Simulation summary

We ran DFT-r2SCAN on Ca4 N1 Pt1 (space group C2/c) and found that its ωp is 2.33 eV, its RMS Fermi velocity is 3.56 ×10⁵ m/s, its resistivity–mean free path product (ρλ) is 34.9 ×10⁻¹⁶ Ω m², its min. plasma freq. is 1.38 eV, its maximum plasma frequency is 3.11 eV and its best-axis ρλ is 21.3 ×10⁻¹⁶ Ω m².
When Br4 Cs1 Hg1 Rb1 (space group P21/m) is calculated with r2SCAN+SOC, the valence-band spin splitting Δv is 0.00 meV, the spin-splitting coefficient αVB is 0.00 eV Å, the spin-orbit-induced spin splitting in the conduction band is 0.00 meV and the k-linear conduction-band spin-splitting coefficient is 0.00 eV Å.
We ran DFT-r2SCAN on Al1 In1 Sc1 (space group P-6m2) and found that its CIELAB lightness is 76, its CIELAB a* is 0.00, its yellowness (b*) is -2 and its CIELAB chroma is 2.
When Li3TbBi2 (space group P-3m1) is calculated with DFT-r2SCAN, the imaginary part of the dielectric constant due to interband transitions at 3 eV is 14 and the imaginary part of the dielectric constant due to interband transitions at 5 eV is 11.
We ran DFT-r2SCAN on As2 Cu4 Eu1 (space group R-3m) and found that its d(log moment)/d(log volume) is 0.15 and its bulk modulus of elasticity is 89.1 GPa.
We ran DFT-r2SCAN on double perovskite Sr2CaIrO6 and found that its volume is 13.8 Å^3/atom.
When Ac1 H2 I1 (space group P-3m1) is calculated with r2SCAN+SOC, the valence-band spin splitting Δv is 0.00 meV, the spin-splitting coefficient αVB is 0.00 eV Å, the spin-orbit-induced spin splitting in the conduction band is 0.00 meV and the k-linear conduction-band spin-splitting coefficient is 0.00 eV Å.
When U2ScB6C3 (space group P6/mmm) is calculated with DFT-r2SCAN, the shortest B–C bond length is 1.49 Å, the shortest Sc–B bond length is 2.47 Å and the shortest U–C bond length is 2.55 Å.